{"compound": "tetragonal YSc2InN4", "space_group": "I-4m2, tetragonal", "system": "neutral N vacancy defect (next to 1 In, 3 Sc and 2 Y), 32-site supercell", "method": "DFT (PBE)", "remark": "doubtful", "net spin magnetisation per cell [μB]": 0.195, "largest atomic spin magnetic moment [μB]": 0.021}